First-principles data

A (10-14) slab of LuKO2 [R-3m] was studied in band alignment in G0W0 (on r2SCAN's bands), where its electron affinity by G0W0 equals -0.62 eV.

Within G₀W₀@r2SCAN, with the vacuum from r2SCAN, the (10-2) surface of Rb3BO3 [P21/c] is found to have an electron affinity by G0W0 of -1.07 eV and an ionisation energy by G0W0 at the most stable face of 4.39 eV.